Q: What does DFT-r2SCAN give for ZnCd2Hg3S3Te3 (space group Cm)?
A: The a-axis length is 7.568 angstrom, the b-axis length is 13.13 angstrom and the cell length c is 7.511 angstrom.

Task: estimate the DFT-PBE result for NaCo5O3F5 (space group Cm) (remark: not the ground state).
Answer: a-axis length 10.59 angstrom, b-axis length 5.994 angstrom and cell length c 6.237 angstrom

Task: estimate the DFT-PBE result for the point defect Ge_C (next to 3 C and 1 Si) in SiC7 (space group P-43m) (1 in 28).
Answer: a-axis length 3.883 angstrom, avg. dopant–NN distance (4 neighbors) 1.945 angstrom and relative change in mean atomic volume 5.830 %

Task: estimate the DFT-PBEsol result for ordered Ga0.25Al0.75N (space group Pmn2_1).
Answer: a-axis length 3.130 angstrom, b-axis length 10.84 angstrom and cell length c 5.040 angstrom

Task: estimate the DFT-r2SCAN result for Rb2Al2As2O7 (space group Imm2).
Answer: a-axis length 5.448 angstrom, b-axis length 9.604 angstrom and cell length c 8.909 angstrom

Task: estimate the DFT-PBE result for the point defect W_Nb in trigonal LiNbO3 (1 in 8).
Answer: a-axis length 5.188 angstrom, cell length c 13.93 angstrom, avg. dopant–NN distance (3 neighbors) 1.920 angstrom and relative change in mean atomic volume -0.449 %

Q: What does DFT-PBE give for ordered W0.5Mo0.5Si2 (space group Cmme)?
A: The a-axis length is 4.559 angstrom, the b-axis length is 7.869 angstrom, the cell length c is 9.122 angstrom, the ρ_calc is 7.960 g/cm^3, the average distance from each atom to its closest neighbor is 2.605 angstrom and the shortest interatomic distance is 2.595 angstrom.

Task: estimate the DFT-PBEsol result for O substituting for N (next to 3 Mg and 1 Sn) in MgSnN2 (space group R3m) (1 in 14).
Answer: a-axis length 3.418 angstrom, cell length c 16.78 angstrom, avg. dopant–NN distance (4 neighbors) 2.091 angstrom and relative change in mean atomic volume 0.550 %

Q: What does DFT-r2SCAN give for the point defect Zn_Pt (site 2 of 2) in TaPt3 (space group Pmmn) (16.7% Zn)?
A: The a-axis length is 4.616 angstrom, the b-axis length is 5.583 angstrom, the cell length c is 4.813 angstrom, the avg. dopant–NN distance (12 neighbors) is 2.793 angstrom and the relative change in mean atomic volume is -0.892 %.

Experimentally, ZrN (Fm-3m) has a = 4.577 Å (fcc) and a density of 7.35 g/cm³ (cubic, theoretical density).
Q: What does DFT-r2SCAN give for rock salt ZrN?
A: The a-axis length is 4.588 angstrom, the ρ_calc is 7.239 g/cm^3, the average distance from each atom to its closest neighbor is 2.294 angstrom and the mean Zr–neighbor distance (6 nearest neighbors) is 2.294 angstrom.

Q: What does PBE+D3(BJ) give for HfVSe2Te2 (space group Pm)?
A: The a-axis length is 6.287 angstrom, the b-axis length is 3.630 angstrom, the cell length c is 6.292 angstrom, the ρ_calc is 7.429 g/cm^3, the average distance from each atom to its closest neighbor is 2.616 angstrom and the conventional unit-cell parameter β is 90.27 °.

Q: What does DFT-PBE give for Cl substituting for S (next to 3 Cd and 1 Mn) in Cd2MnS3 (space group P3m1) (1 in 12) (remark: not the ground state)?
A: The a-axis length is 4.128 angstrom, the cell length c is 10.12 angstrom, the avg. dopant–NN distance (4 neighbors) is 2.735 angstrom and the relative change in mean atomic volume is 1.050 %.

In experiments on CdSe (hexagonal, class 6mm, P63mc), the density is 5.68 g/cm³.
Q: What does DFT-PBEsol give for CdSe (space group Fm-3m)?
A: The a-axis length is 5.636 angstrom, the ρ_calc is 7.102 g/cm^3, the average distance from each atom to its closest neighbor is 2.818 angstrom and the shortest interatomic distance is 2.818 angstrom.

Task: estimate the DFT-PBE result for the point defect Se_Bi in zinc blende GaBi (25% Se).
Answer: a-axis length 6.379 angstrom, avg. dopant–NN distance (4 neighbors) 2.689 angstrom and relative change in mean atomic volume -3.408 %

Task: estimate the DFT-PBE result for Li5Al4 (space group P-3m1).
Answer: a-axis length 4.452 angstrom, cell length c 8.405 angstrom, ρ_calc 1.641 g/cm^3, average distance from each atom to its closest neighbor 2.726 angstrom and shortest interatomic distance 2.718 angstrom

Task: estimate the DFT-PBE result for IrCoGeSi (space group P21).
Answer: a-axis length 4.705 angstrom, b-axis length 4.649 angstrom, cell length c 4.779 angstrom, ρ_calc 11.18 g/cm^3, average distance from each atom to its closest neighbor 2.393 angstrom and conventional unit-cell parameter β 90.87 °

Task: estimate the DFT-PBEsol result for Sn2SiGeO8 (space group Immm).
Answer: a-axis length 6.019 angstrom, b-axis length 6.367 angstrom and cell length c 6.491 angstrom

Q: What does DFT-PBE give for CoNi2Si6 (space group P-3m1)?
A: The a-axis length is 3.804 angstrom and the cell length c is 9.410 angstrom.

Task: estimate the DFT-PBE result for the point defect Si_Ge (next to 4 Ge) in ordered Sn0.5Ge0.5 (space group P3m1) (1 in 12).
Answer: a-axis length 4.374 angstrom, cell length c 10.83 angstrom, avg. dopant–NN distance (4 neighbors) 2.544 angstrom and relative change in mean atomic volume -0.688 %

Q: What does r2SCAN+D3(BJ) give for the point defect La_Zr in ZrSe3 (space group P2_1/m) (12.5% La)?
A: The a-axis length is 5.443 angstrom, the b-axis length is 3.816 angstrom, the cell length c is 9.599 angstrom, the avg. dopant–NN distance (8 neighbors) is 3.019 angstrom and the relative change in mean atomic volume is 3.170 %.

Q: What does PBE+D3(BJ) give for Br substituting for Te (site 1 of 2) in WMo3Se6Te2 (space group P3m1) (1 in 6)?
A: The a-axis length is 3.320 angstrom, the cell length c is 25.99 angstrom, the avg. dopant–NN distance (3 neighbors) is 2.612 angstrom and the relative change in mean atomic volume is -0.716 %.

Q: What does DFT-PBEsol give for ordered Sn0.5Si0.5O2 (space group P-42_1m)?
A: The a-axis length is 4.473 angstrom, the cell length c is 5.931 angstrom, the ρ_calc is 5.901 g/cm^3, the average distance from each atom to its closest neighbor is 1.833 angstrom and the shortest interatomic distance is 1.794 angstrom.

Task: estimate the DFT-r2SCAN result for AlIn3N4 (space group P-43m).
Answer: a-axis length 4.834 angstrom

Q: What does DFT-r2SCAN give for Sn substituting for As in InAlAs2 (space group P-3m1) (5.56% Sn)?
A: The a-axis length is 3.877 angstrom, the cell length c is 6.473 angstrom, the avg. dopant–NN distance (6 neighbors) is 2.982 angstrom and the relative change in mean atomic volume is 1.688 %.

Q: What does PBE+D3(BJ) give for the point defect Bi_Se (site 5 of 7) in ordered HfS0.25Se1.75 (space group P1) (1 in 14)?
A: The a-axis length is 3.689 angstrom, the b-axis length is 6.389 angstrom, the cell length c is 12.87 angstrom, the avg. dopant–NN distance (3 neighbors) is 3.045 angstrom and the relative change in mean atomic volume is 1.087 %.

Experiment gives GeO2 (P41212) a = 4.99, c = 7.06 Å (α-cristobalite type). Experiment gives GeO2 (tetragonal, P42/mnm) a density of 6.229 g/cm³.
Task: estimate the DFT-PBEsol result for α-cristobalite GeO2 (space group P41212).
Answer: a-axis length 4.980 angstrom, cell length c 7.185 angstrom, ρ_calc 3.900 g/cm^3, average distance from each atom to its closest neighbor 1.753 angstrom and shortest interatomic distance 1.753 angstrom

Q: What does DFT-PBE give for AuCuSnBi (space group Pmm2)?
A: The a-axis length is 4.350 angstrom, the b-axis length is 5.482 angstrom and the cell length c is 7.751 angstrom.

Q: What does DFT-PBEsol give for an isolated sheet of BiSb3Te6?
A: The a-axis length is 4.270 angstrom, the b-axis length is 23.73 angstrom and the out-of-plane distance between the outermost atoms is 3.878 angstrom.

Task: estimate the DFT-PBEsol result for S substituting for N (site 1 of 3) in Hf3CN2 (space group P2/m) (1 in 8).
Answer: a-axis length 5.624 angstrom, b-axis length 3.245 angstrom, cell length c 7.938 angstrom, avg. dopant–NN distance (6 neighbors) 2.442 angstrom and relative change in mean atomic volume 3.851 %

Task: estimate the DFT (LDA) result for the point defect Zn_Si (next to 4 Ge, 4 Mo, 1 Si and 1 W) in WMoGeSi3 (space group P4mm) (under +2% of biaxial strain in the (001) plane, 8.33% Zn).
Answer: a-axis length 3.277 angstrom, cell length c 7.880 angstrom, avg. dopant–NN distance (10 neighbors) 2.670 angstrom and relative change in mean atomic volume 0.713 %

Task: estimate the DFT-PBE result for ScSe (space group I4/mmm) (under -1.6% of biaxial strain in the (001) plane).
Answer: a-axis length 3.810 angstrom and cell length c 5.499 angstrom

Task: estimate the DFT-PBEsol result for YAlN2 (space group P3m1).
Answer: a-axis length 3.444 angstrom, cell length c 10.91 angstrom, ρ_calc 4.262 g/cm^3, average distance from each atom to its closest neighbor 1.999 angstrom and shortest interatomic distance 1.866 angstrom